Simulation summary

According to SevenNet-l3i5+D3(BJ) (machine-learned potential), ordered In0.5Ga0.5S (space group No. 187) (-1.5% [0001] uniaxial strain) has a volume of 23.8 Å³/atom.
At the PBEsol level, Mo2WN3 (space group No. 187) (under biaxial strain of -2% in the (11-20) plane) shows a volume of 9.6 Å³/atom.